DFT results

Q³ α-cristobalite SiO2(101) surface (4.9 SiOH nm⁻²), band of the O-H stretch of OH bonded to Si (one mode per cell) at the reacting site before the step O-SiMe3* + BCl3 → O-BCl2* + SiMe3Cl (earlier: SiMe3(NMe2) binds at O-H and loses NMe2 as HNMe2), lateral cell size 1.6 nm² by r2SCAN+rVV10 (remark: not checked against measurements) → infrared intensity (per cell, field normal to the surface) 29 km/mol